A surface O atom (bonded to Si, and to Si of the adsorbate; 0.3 Å below the adsorbate-free surface's top heavy atom) beside the adsorbed product of the step O-H* + SiH2(NHtBu)2 → O-SiH2(NHtBu)* + tBuNH2 on α-cristobalite SiO2(101) with 4.9 single silanols per nm² (coverage 0.61 per nm²) was studied in PBEsol ΔSCF on r2SCAN+rVV10 geometries (remark: its lab check passed, but had no case like this; the product may have lower forms), where its core-level O 1s binding energy (from the vacuum level of the adsorbate-free surface, calibrated to one measured line) equals 537.89 eV and its core-level O 1s binding-energy shift (relative to the substrate's own line) equals -0.05 eV. Within r2SCAN ΔSCF on r2SCAN+rVV10 geometries, an O atom (in CH3O3S; bonded to S; accepting an H bond from O) of the adsorbed product of the step OH* + MeSO3H → O3SMe* + H2O on hydroxylated monoclinic HfO2(-111), with 2.3 terminal OH and 2.3 bridging OH per nm² (coverage 0.76 per nm²) (remark: its lab check passed, but had no case like this; the product may have lower forms) is found to have a core-level O 1s binding energy (from the vacuum level of the adsorbate-free surface, calibrated to one measured line) of 537.30 eV, a core-level O 1s binding-energy shift (relative to the substrate's own line) of 2.10 eV, an initial-state part of the O 1s shift (relative to the substrate's own line) of 0.79 eV and a final-state (screening) part of the O 1s shift (relative to the substrate's own line) of 1.31 eV.